According to r2SCAN+rVV10, the etch step (*O)3Si(CH3) + H2O(g) → (*O)3Si(OH) + CH4(g) (H2O replacing CH3) on amorphous SiO2 with 4.1 × 10¹⁴ Si-CH3 groups/cm² (at the Si atom initially coordinated to three O at 1.62, 1.64 and 1.67 Å and one C at 1.85 Å, breaking the 1.85 Å bond, 1.45 nm² supercell) (remark: may include the release of crowding strain; one patch of a glass that a learned potential made; one site of one small amorphous model) has a bond length d_Si–O in the product for the bond formed in the reaction of 1.63 angstrom.